DFT results

According to HISS, MoPt2Cd (P4/mmm) (using the CrPt2Cd cell parameters) has a density of states within about 0.4 eV of the Fermi energy of 0.465 states/eV per atom.

According to evGW0@r2SCAN, Ge2H6O2S (Cmcm) (-2.25% uniaxial strain along [010]) has a computed energy gap of 5.6 eV.

According to DFT-HSE06, Cs2BaCdAs2 (I4mm) has a cell volume per atom of 39 A^3/atom.

At the DFT (LDA) level, sodium tantalate (Pnma) (at a pressure of 3 GPa) shows a computed smallest direct gap of 2.251 eV. In the lab, NaTaO3 (orthorhombic, Pnma) at ambient pressure shows a band gap of 4.1 eV (direct).

According to BEEF-vdW, TaV5Rh2 (P-4m2) (-2% biaxial strain in the (001) plane) has an E(ε) − E(0) of 17.45 meV per atom and a direction-averaged in-plane stress σip (positive for tension) of -9.760 GPa.

According to DFT-r2SCAN, Zr3Ta3In2 (I4mm) (using the Ta3Nb3In2 cell parameters) has a density of states within about 0.2 eV of the Fermi energy of 0.697 states/eV per atom, an isotropic shear modulus μ (Hill approximation) of 68.48 GPa, an isotropic Young's modulus in the Voigt–Reuss–Hill (VRH) scheme of 182.3 GPa, a C11 of 307.4 GPa, a C12 of 104.0 GPa and a C13 of 145.2 GPa.

According to DFT-PBEsol, Ca2ZrSnS6 (P21/c) has a CBM effective mass of 0.49 m_e.

At the PET-OMat-S (machine-learned potential) level, NiAuSn8 (C222) (biaxially strained by -1% in the (001) plane) shows a cell volume per atom of 25 A^3/atom.

According to SevenNet-l3i5 (machine-learned potential), Ti2Rh2Co2ZnAl (Fmm2) has a transverse wave speed cT in a polycrystalline solid of 2.208 km s⁻¹ and a Debye temperature ΘD from the average sound velocity of 312.7 K.

At the PBEsol+DMFT level, spinel nickel germanate shows a maximum long-time d-shell magnetic moment in the paramagnetic phase of 1.874 μB and a largest instantaneous d-shell magnetic moment of 1.907 μB.

According to DFT-r2SCAN, NiCu2 (Cmmm) has a crystallographic density Dx of 9.291 g/cm3, a ⟨dNN⟩ of 2.484 Å, a lattice parameter along the a axis of 3.562 Å, a b of 10.59 Å, a c-axis lattice parameter of 3.521 Å and an average distance from the Cu site to its 12 nearest neighbors of 2.503 Å.

At the DFT (LDA) level, Li2CaPbCl6 (R3) shows a CBM effective mass of 1.06 m_e.